Calculated properties

| Compound | Space group | System | Functional | Result |
|---|---|---|---|---|
| HfMoN2 | P-6m2 | (11-20) surface, t_film = 7.3 Å | r²SCAN | average nearest-neighbor distance 2.114 Å; slab thickness d between the centres of the outermost atoms 6.051 Å; shortest interatomic contact 2.013 Å |
| Ca2ClF3 | R3m | (11-20) surface, t_film = 3.9 Å | GGA-PBE | average nearest-neighbor distance 2.276 Å; slab thickness d between the centres of the outermost atoms 2.358 Å; shortest interatomic contact 2.152 Å |
| ordered In0.8Al0.2P0.8As0.2 | R3m | (11-20) surface, t_film = 4.1 Å | GGA-PBEsol | average nearest-neighbor distance 2.444 Å; slab thickness d between the centres of the outermost atoms 2.911 Å; shortest interatomic contact 2.299 Å |
| MoSi2Ti | - | (100)-oriented film, slab thickness of about 8 Å, indexed in the ordered cell, Ti atoms nearest the surface replaced with Hf | GGA-PBE | average nearest-neighbor distance 2.465 Å; vertical distance between the top and bottom atoms 6.060 Å; nearest-neighbour distance from a substitution site to the rest of the slab 2.604 Å |
| CdZn2SSe2 | Cm | (010) surface, 6.1 Å film | GGA-PBE | average nearest-neighbor distance 2.393 Å; slab thickness d between the centres of the outermost atoms 4.583 Å; shortest interatomic contact 2.283 Å |
| SSbScSeTe | - | nanosheet | GGA-PBE | average nearest-neighbor distance 2.707 Å; vertical distance between the top and bottom atoms 6.844 Å; length of lattice vector a 4.038 Å; b lattice parameter 6.990 Å; average distance from Se to its 3 nearest neighbors 2.724 Å; average distance from S to its 3 nearest neighbors 2.595 Å |
| Se3Zr | P21/m | nanosheet, 2 ML | PBE+D3(BJ) | average nearest-neighbor distance 2.566 Å; vertical distance between the top and bottom atoms 15.49 Å; mean spacing of neighbouring layers 9.263 Å |
| wurtzite CdO | P63mc | (11-20) surface, t_film = 3.6 Å | GGA-PBEsol | average nearest-neighbor distance 2.098 Å; slab thickness d between the centres of the outermost atoms 1.882 Å; shortest interatomic contact 2.098 Å |